Simulation summary

According to PBEsol, anatase TiO2:Y,Mo (2 Y and 1 Mo at Ti sites, 16-formula-unit cell) (lowest arrangement found, stress-free, space group P1, the ideal anatase cell's axes a ≤ b) (remark: not checked against measurements; the cell is polar, so this may be a frozen ferroelectric's response; includes local shifts around the defects) has a polarization estimated from nominal ionic charges of 7.7 μC cm⁻².
At the PBEsol level, perovskite SrZrO3 with 1 Mg for Zr and 2 La for Sr in 8 formula units (lowest arrangement found, stress-free, space group P1, pseudocubic axes a ≤ b ≤ c) (remark: not checked against measurements; the cell is polar, so this may be a frozen ferroelectric's response; includes local shifts around the defects) shows a polarization estimated from nominal ionic charges of 4.5 μC cm⁻².